First-principles data

[r²SCAN] C (Fd-3m), Ge on C's site at the Lomer edge dislocation, Burgers vector 1/2⟨110⟩, line along ⟨110⟩, glide plane (001), core structure: 5/7 ring, one defect per 10.1 Å of line (remark: this method missed its lab check in Si; the crystal between the cell's cores is strongly sheared): binding energy to the dislocation (positive = attractive) at a Fermi level 0.05 eV above the VBM = 5.52 eV, binding energy to the dislocation (positive = attractive) at a Fermi level 3.5 eV above the VBM = 5.52 eV
[HSE06-D3(BJ)//r²SCAN+rVV10] (100) surface of δ-ZnCl2, ligand transfer Cl* + Hacac → acac* + HCl, which hands acac to a top Zn atom (originally bonded to 4 Cl), simulation cell with a 1.82 nm² cross-section parallel to the surface (remark: not checked against measurements): initial-state adsorption energy E_ads (negative values indicate binding) = -0.71 eV, reaction energy before product desorption, relative to the separated reactants = 0.59 eV, reaction energy from the separated reactants to the separated products, in the surface's lowest form found = 0.45 eV
[rev-vdW-DF2] reaction Ti(N(CH3)2)4* → Ti(CH3NCH2)(N(CH3)2)3* + H* on Si-terminated C54-TiSi2(111) precovered with 3.9 N(CH3)2 per nm², 1.82 nm² of surface per periodic cell (remark: this method missed its lab check on clean surfaces' barriers; the search may have missed a lower arrangement of the layer): activation energy (Ea) relative to the adsorbed reactant state = 1.60 eV, energy of the activated complex relative to the reactant in the gas phase = 1.00 eV
[HSE06] interstitial H near the HfSiO4/Si(001) interface, 0.1 Å into the Si from interface 1, the upper (001) face of Si against HfSiO4, bonded to 1 O at charge +1, bonded to 1 Si at charge -1 (remark: one site in one model; one charge is only metastable; includes a wider rearrangement of the stack; its rebonding leaves an atom further out short of a bond; not converged with the cell's size; this method missed its lab check): thermodynamic transition level ε(+1/0) relative to the Si valence band maximum = 1.93 eV, Ec − E(+1/0), Si = -0.80 eV, trap energy ET − EV for the +1/0 transition, with respect to the a-HfSiO4 valence band = 4.68 eV, E_CBM(a-HfSiO4) − ε(+1/0) = 1.22 eV
[r²SCAN on HSE06 geometries] α-aluminum oxide, Cl replacing O next to Cl replacing O (ClO–ClO), charge +1, spin 1/2, about C1 symmetry, nucleus: O with 4 Al at 1.84 to 1.97 Å, 2.6 Å from the atom with the most spin (remark: this charge is never the stable one; in a test radical the isotropic part was over 25% off the all-electron value): Fermi contact hyperfine coupling a_iso of ¹⁷O = -134 MHz, ¹⁷O anisotropic HFCC A_aniso (A∥ = A_iso + 2A_aniso) = -12.4 MHz
[PBEsol ΔSCF on r²SCAN+rVV10 geometries] clean CoSi2(111) surface with Si–Co–Si trilayer termination, N atom (bonded to H, N and C) of intact adsorbed benzotriazole, areal coverage of 0.91 per square nanometer (remark: its lab check passed, but had no case like this): N 1s core-level binding energy (CLBE, Fermi-level reference, aligned to one measured peak) = 401.25 eV
[HSE06 (partly with r²SCAN force constants) + T-matrix and Boltzmann transport] 2H-aluminum nitride, Ru replacing Al (RuAl), q = -2, S = 3/2, n_def = 1×10²⁰ cm⁻³, without phonon–carrier scattering, orientational average (remark: the same calculation in r2SCAN missed its lab check on dopants that give free carriers; the defect's scattering is probably a little low; leaves out scattering by the defect's spin or reorientation): kL (T = 300 K, boundary scattering length 20 nm) = 25.9 W/(m·K), kL (T = 300 K, boundary scattering length 100 nm) = 49.3 W/(m·K), kL (T = 300 K, boundary scattering length 1000 nm) = 72.8 W/(m·K)
[r²SCAN + T-matrix and Boltzmann transport] β-silicon nitride, Pb replacing Si (PbSi), defect charge q = 0, orientation-averaged (remark: this method missed its lab check; this method makes the pure crystal's conductivity far too high; a defect's relative effect may be much too large): n_defect for a 10% reduction in κL at 300 K = 1.3e+18 per cm³, n_defect for a 50% reduction in κL at 300 K = 2.4e+19 per cm³
[DD-PBE0 on HSE06 geometries] monoclinic zirconium dioxide, Al replacing Zr next to N replacing O (AlZr–NO), charge +1, spin 1/2, on the O site with 3 Zr at a mean 2.09 Å, about C1 symmetry, nucleus: Zr with 7 O at 2.01 to 2.36 Å, 3.28 Å from the atom with the most spin (remark: this charge is never the stable one; the isotropic part lacks core polarization): axial hyperfine parameter b of ⁹¹Zr (defined by A∥ = a + 2b) = -2.00 MHz
[r²SCAN+rVV10] Pca2_1 ZrO2 (001) slab in vacuum (6 cation layers), polar axis c, 1×2 cell, 2 OH⁻ on the positive face and 2 H⁺ on the negative face, co-doped with 1 Al for Zr and 1 F for O per 53 Å² cell, dopants in the outermost cation layer at the negative face (remark: not checked against measurements; sensitive to the arrangement of H; the k-mesh can miss a band edge): ionization energy I at the face with positive polarization charge = 6.49 eV, IE of the P⁻ face = 6.60 eV, χ (P⁺ surface) = 2.66 eV, electron affinity of the negative polar surface = 2.77 eV, calculated E_gap (counting any surface states) = 3.83 eV
[detailed balance with unit sticking on r²SCAN+rVV10//rev-vdW-DF2] SiBr2I2 adsorbed on Si-terminated Mo5Si3(110) (remark: the same calculation in rev-vdW-DF2 missed its lab check on binding energies): log10 k_des (s⁻¹) at 200 °C = -7.2, log10 k_des (s⁻¹) at 300 °C = -2.9, log10 k_des (s⁻¹) at 400 °C = 0.1
[HSE06-D3(BJ)//r²SCAN+rVV10] α-cristobalite SiO2(101) with a single-silanol density of 4.9 nm⁻², reaction O-GaEt2* + N2H4 → O-GaEt(NHNH2)* + C2H6 (co-reactant's ligand exchange; following O-H* + GaEt3 → O-GaEt2* + C2H6; the grafted Ga is bonded to one O and one OH of the surface), calculated in a cell of 1.63 square nanometers: calculated thin-slab band gap with surface states for the starting surface = 5.45 eV, highest occupied orbital energy E_HOMO of the unreacted slab (vacuum level at zero) = -6.72 eV, position of the initial slab's lowest empty electronic state relative to E_vac = -1.28 eV, calculated post-reaction bandgap of the thin slab with surface states included and any volatile product desorbed = 5.03 eV, ε_HOMO of the product slab relative to the vacuum level after removal of any volatile product = -6.18 eV, slab ε_LUMO referenced to the vacuum level (after the step, any evolved gas removed) = -1.15 eV
[binary-encounter-Bethe (BEB) theory on G0W0 levels//ωB97X-D3(BJ)] gaseous Si(OMe)3(acac), name: (acetylacetonato)trimethoxysilane (remark: this method missed its lab check): peak value of the total electron ionisation cross-section Q_ion = 33.3 Å²
[DD-RSH-CAM] rock-salt lead selenide, Na replacing Pb (NaPb): dNN(Na–Se) at q = -1 = 3.07 Å, sodium displacement from the lattice site in the -1 charge state = 0.01 Å
[r²SCAN+rVV10] Ge(110):H, neutral Se atom on Ge's site, cell cross-section 1.36 nm² parallel to the surface: average Se–host bond length for Se in the third atomic layer = 2.62 Å, average bond length between Se and its host neighbors in the fourth atomic layer = 2.62 Å, mean distance from selenium in the sixth atomic layer to its bonded host neighbours = 2.62 Å
[r²SCAN+rVV10] amorphous Sc2O3, one H2 molecule (remark: not checked against measurements; a learned potential made the glass; for the intact gas, which may also react with the glass): insertion energy at the most favorable site (from the gas phase, negative when bound, median across 5 cells) = 0.41 eV, ZPE-corrected solution energy at the most stable site (relative to the free gas, negative if bound, median of 5 cells) = 0.59 eV
[DD-PBE0 on HSE06 geometries] wurtzite GaN (P63mc), Rh on Ga's site, charge -1, spin 3/2, about C3v symmetry, nucleus: N with 4 Ga at 1.95 to 1.96 Å, 3.24 Å from the atom with the most spin: isotropic ¹⁴N hfcc = 1.93 MHz, ¹⁴N anisotropic hyperfine constant b (A∥ = a + 2b) = 0.21 MHz, ¹⁴N quadrupole coupling constant e²qQ/h = 0.02 MHz, spin density integrated over the atom's Voronoi cell = 0.015 electrons
[HSE06 on r²SCAN geometries] amorphous Ga2O3, O atom (bonded to 3 Ga; 2.42 Å from the defect) at an O vacancy with one H 2.9 Å away (charge -1; as H on metal; the missing O was bonded to 3 Ga; the metals nearest to the vacant site are Ga at 1.3 Å, Ga at 1.6 Å, Ga at 2.6 Å, Ga at 3.5 Å and Ga at 3.5 Å) (remark: such values missed their lab check; a learned potential made the glass; metals trap two of the electrons): ¹⁷O QCC (C_Q) = 6.18 MHz
[r²SCAN+rVV10] reconstructed hydroxylated tetragonal SrTiO3(001), SrO-terminated, with OH bridging two Sr and lattice OH, after replacing 6.6 OH per nm² by F, simulation cell with a 1.21 nm² cross-section parallel to the surface: q_Sr from Bader analysis before modification, averaged over surface Sr that will bond to 2 added F = 1.63 e, post-modification mean Bader charge of surface Sr bound to 2 added F = 1.66 e, average backbond length to O before the modification for surface Sr bound to 2 of the added F (intact backbonds only) = 2.634 Å, average backbond length to O after the modification for surface Sr bound to 2 of the added F (intact backbonds only) = 2.654 Å
[r²SCAN on r²SCAN+rVV10 geometries] hydroxylated monoclinic HfO2(-111), with 2.3 terminal OH, 2.3 bridging OH and 2.3 H2O per nm², C atom (bonded to 3 H and C; one of 4 alike) of intact adsorbed Hf(NEtMe)4, coverage 0.76 per nm² (remark: at best metastable, as a reacted form is lower; a bond of the surface opens): ground-state Bader charge of C = 0.01 e, Bader charge of C with the core hole (hole charge included) = -1.09 e, number of electrons gained by the adsorbate on core-hole formation from Bader analysis, which overestimates the charge transfer = 0.10, highest minus lowest initial-state C 1s core-level shift (CLS) among like atoms = 0.11 eV
[optB88-vdW//rev-vdW-DF2] reaction Hf(cyclo[CCHCHCHCH])Cl3* → HfCl3* + cyclo[CCHCHCHCH]* on Si-terminated HfSi(210) (axes b < c < a) (remark: the same calculation in rev-vdW-DF2 missed its lab check; an adsorbate's ring lies on the surface, and has nearly left its metal; the saddle has no imaginary mode on a rigid slab): activation energy (Ea) relative to the adsorbed reactant state = 0.28 eV
[r²SCAN+rVV10] substrate-free Hf0.5Zr0.5O2 film 6 cation layers thick, cut parallel to the (001) plane of the monoclinic P21/c crystal, Hf and Zr in alternate planes, 2×1 cell, bare, doped with 1 La for Hf and 1 F for O per 53 Å² cell, dopants in the second cation layer at the face with the lower vacuum level before doping (remark: not checked against measurements): mean doping-induced bond-vector change in cation layer 1 from the face with the higher pre-doping vacuum level = 0.02 Å, mean doping-induced bond-vector change in cation layer 2 from the face with the higher pre-doping vacuum level = 0.03 Å, mean doping-induced bond-vector change in cation layer 3 from the face with the higher pre-doping vacuum level = 0.07 Å, mean doping-induced bond-vector change in cation layer 4 from the face with the higher pre-doping vacuum level = 0.14 Å, mean doping-induced bond-vector change in cation layer 5 from the face with the higher pre-doping vacuum level = 0.34 Å, mean doping-induced bond-vector change in cation layer 6 from the face with the higher pre-doping vacuum level = 0.64 Å
[ωB97M-V//ωB97X-D3(BJ)] gaseous CoCp(vtms)⁺, cation of: (cyclopentadienyl)(vinyltrimethylsilane)cobalt (remark: a ground state's spin is unsure): spin multiplicity of the ground state = 4
[LAK on r²SCAN geometries] amorphous oxide of In and Ga in the atomic ratio 1:1, In atom (bonded to 5 O; 3.79 Å from the defect) at interstitial H (charge -1; as H on metal; nearest metals Ga at 1.5 Å, Ga at 1.7 Å, Ga at 2.9 Å, In at 3.0 Å and In at 3.3 Å) (remark: such values missed their lab check, which had only other elements; a learned potential made the glass; usually not the lowest form at this charge): ¹¹⁵In NQCC (C_Q) = 157 MHz